Computed values

At the r2SCAN+rVV10 level, ScAl2Ge (scandium aluminum germanide) (space group #123) shows a mean surface energy of the equilibrium shape of 1.025 J/m², a flatness of the equilibrium shape of 1.12, an elongation of the equilibrium shape of 1, a sphericity of the equilibrium shape of 0.90 and a formation energy of a 5 nm particle of -0.273 eV per atom.
According to DFT-PBEsol, Ti2NbSi2 (titanium niobium silicide) (space group #127) has a mean surface energy of the equilibrium shape of 2.452 J/m², a share of the equilibrium shape on its main form of face of 51 %, a flatness of the equilibrium shape of 1.06, an elongation of the equilibrium shape of 1, a sphericity of the equilibrium shape of 0.96 and a formation energy of a 5 nm particle of -0.533 eV per atom.
At the r2SCAN+rVV10 level, CdIn2SiAs4 (space group #82) shows a mean surface energy of the equilibrium shape of 0.74 J/m², a share of the equilibrium shape on its main form of face of 64 %, a flatness of the equilibrium shape of 1.06, an elongation of the equilibrium shape of 1, a sphericity of the equilibrium shape of 0.93 and a formation energy of a 5 nm particle of -0.099 eV per atom.
According to DFT (r2SCAN), Hf2NbTl (space group Cmcm) has a mean surface energy of the equilibrium shape of 1.677 J/m², a share of the equilibrium shape on its main form of face of 31 %, a flatness of the equilibrium shape of 1.09, an elongation of the equilibrium shape of 1.12, a sphericity of the equilibrium shape of 0.94 and a formation energy of a 5 nm particle of 0.272 eV per atom.
According to DFT-PBEsol, ZrVP (zirconium vanadium phosphide) (space group #62) has a mean surface energy of the equilibrium shape of 2.383 J/m², a share of the equilibrium shape on its main form of face of 25 %, a flatness of the equilibrium shape of 1.02, an elongation of the equilibrium shape of 1.02, a sphericity of the equilibrium shape of 0.96 and a formation energy of a 5 nm particle of -0.936 eV per atom.
At the DFT (r2SCAN) level, ThSc2 (space group Cmcm) shows a mean surface energy of the equilibrium shape of 1.23 J/m², a flatness of the equilibrium shape of 1.01, an elongation of the equilibrium shape of 1.02, a sphericity of the equilibrium shape of 0.96 and a formation energy of a 5 nm particle of 0.331 eV per atom.
According to DFT (r2SCAN), ZnSb2O6 (space group #136) has a mean surface energy of the equilibrium shape of 1.391 J/m², a share of the equilibrium shape on its main form of face of 33 %, a flatness of the equilibrium shape of 1, an elongation of the equilibrium shape of 1.26, a sphericity of the equilibrium shape of 0.94 and a formation energy of a 5 nm particle of -1.478 eV per atom.
At the DFT-PBEsol level, Sc4Sb3Se (space group Cmmm) shows a mean surface energy of the equilibrium shape of 0.578 J/m², a flatness of the equilibrium shape of 1, an elongation of the equilibrium shape of 1.08, a sphericity of the equilibrium shape of 0.81 and a formation energy of a 5 nm particle of -1.036 eV per atom.
According to r2SCAN+rVV10, Pr2Au5Zn5 (space group Cmmm) has a mean surface energy of the equilibrium shape of 1.35 J/m², a flatness of the equilibrium shape of 1.01, an elongation of the equilibrium shape of 1.06, a sphericity of the equilibrium shape of 0.97 and a formation energy of a 5 nm particle of -0.337 eV per atom.
At the DFT (r2SCAN) level, Ta2Be (space group I4/mcm) shows a mean surface energy of the equilibrium shape of 2.96 J/m², a flatness of the equilibrium shape of 1, an elongation of the equilibrium shape of 1.04, a sphericity of the equilibrium shape of 0.97 and a formation energy of a 5 nm particle of 0.149 eV per atom.
According to DFT (r2SCAN), Sc2Mg2Zr intermetallic (space group #139) has a mean surface energy of the equilibrium shape of 1.18 J/m², a share of the equilibrium shape on its main form of face of 34.6 %, a flatness of the equilibrium shape of 1.22, an elongation of the equilibrium shape of 1, a sphericity of the equilibrium shape of 0.93 and a formation energy of a 5 nm particle of 0.238 eV per atom.
At the r2SCAN+rVV10 level, chalcopyrite AuInTe2 shows a mean surface energy of the equilibrium shape of 0.33 J/m², a flatness of the equilibrium shape of 1, an elongation of the equilibrium shape of 1.29, a sphericity of the equilibrium shape of 0.91 and a formation energy of a 5 nm particle of -0.154 eV per atom.
At the DFT (r2SCAN) level, Gd3Y5O12 (space group R-3) (face: (0 0 1)) shows a mean surface energy of the equilibrium shape of 1.03 J/m², a share of the equilibrium shape on its main form of face of 75 %, a flatness of the equilibrium shape of 1, an elongation of the equilibrium shape of 1, a sphericity of the equilibrium shape of 0.85 and a formation energy of a 5 nm particle of -3.675 eV per atom.
According to DFT (r2SCAN), Fe5Ni4 (space group I4/mmm) has a mean surface energy of the equilibrium shape of 2.46 J/m², a share of the equilibrium shape on its main form of face of 44 %, a flatness of the equilibrium shape of 1, an elongation of the equilibrium shape of 1.02, a sphericity of the equilibrium shape of 0.95 and a formation energy of a 5 nm particle of 0.131 eV per atom.
According to DFT-PBEsol, Ir3Zn (space group R-3m) has a mean surface energy of the equilibrium shape of 2.21 J/m², a flatness of the equilibrium shape of 1.15, an elongation of the equilibrium shape of 1, a sphericity of the equilibrium shape of 0.89 and a formation energy of a 5 nm particle of 0.211 eV per atom.
According to DFT (LDA), As2Te2S (space group #166) has a mean surface energy of the equilibrium shape of 0.26 J/m², a share of the equilibrium shape on its main form of face of 54 %, a flatness of the equilibrium shape of 3.12, an elongation of the equilibrium shape of 1, a sphericity of the equilibrium shape of 0.76 and a formation energy of a 5 nm particle of -0.019 eV per atom.